[LDA] Bi₂Sb₂S₃Se₃, tin dopant on an antimony site (SnSb) (6-fold site) in a sheet, 1 out of 12: total spin magnetic moment of the cell = 0.999 μ_B, maximum atom-resolved spin moment = 0.220 μ_B
[PET-OMat-S (machine-learned potential)] cubic VCrMnGe [F-43m, cubic], neutral vanadium antisite on the manganese site, 32-atom host supercell, chemical potentials taken from the elemental phases: formation enthalpy = 0.42 eV
[PBEsol] Ti3SiO8 [P3m1]: electron effective mass = 1.26 m_e
[r2SCAN] monoclinic lanthanum diselenide(001) surface [P2₁/c, monoclinic], slab thickness = 12.6 Å: E_surf = 0.73 J/m2
[PET-MAD-S 1.6 (machine-learned potential)] monoclinic CuAlSeTe [Cc, monoclinic], chlorine dopant on a tellurium site (ClTe), 1 out of 8: substitution energy = -0.10 eV
[HISS] TiCu3 [P63/mmc], (0001) surface, 8.3 Å film (remark: doubtful: it includes the strain energy of another functional's geometry): E_surf = 1.85 J/m2
[r2SCAN+D3(BJ)-ATM] palmierite-type strontium orthovanadate, aluminum dopant on a vanadium site (Al_V), x_Al = 25%: total spin magnetic moment of the cell = 2 μ_B
[r2SCAN+rVV10] monoclinic Mo₄S₄SeTe₃ [Cm, monoclinic]: calculated widest band gap in the vicinity of the Fermi level = 0.590 eV, calculated occupied-unoccupied gap = 0.590 eV